DFT results

L21 Fe2VSi, j: 0.95, double counting: fixed, bands: r2scan, kelvin: 600 by r2SCAN+DMFT at 600 K with J = 0.95 eV and a fixed double counting => relative change in ρ at one-tenth of the assumed scattering rate 43 %, κ_el (DMFT, PM phase, T = 600 K) 11.7 W/(m K)
Co6NiCuB4 (cobalt nickel copper boride) (space group Pm), (10-1) surface plane by r2SCAN meta-GGA => surface energy γ 2.7 J m-2
6R-CaGe2 by r2SCAN, from the Fermi surface => average plasma frequency 1.47 eV
Cu3ZrO4 (copper zirconium oxide) (space group C2/m) by r2SCAN+U => calculated min. direct gap 1.30 eV
NaNiF5 (sodium nickel fluoride) (space group P212121), (110) surface plane, ISPIN = 1 by r2SCAN meta-GGA => surface energy γ 0.2 J m-2
δ-Ni2Si(013) surface, ISPIN = 1 by r2SCAN meta-GGA => surface energy γ 1.9 J m-2
TmTh2Pt2AgSn3 (space group P3m1), carriers: holes by a thermal average over PBEsol's bands (fitted to HSE06's) => valence-band conductivity effective mass based on HSE06 bands 0.425 mₑ
IrMo2O6 (iridium molybdenum oxide) (space group P42/mnm), double counting: following, bands: r2scan, kelvin: 600 by r2SCAN+DMFT at 600 K => relative change in ρ at one-tenth of the assumed scattering rate 74 %
NaInBr2 (sodium indium bromide) (space group I41/amd) by r2SCAN with independent particles and HSE06's gap, where absorption reaches 1 per μm => threshold energy hν for an absorption coefficient of 1 per micron 2.26 eV
calcium-ferrite-type CaGa2O4 (space group Pnma) by r2SCAN0 => ΔH_f -2.5 eV/atom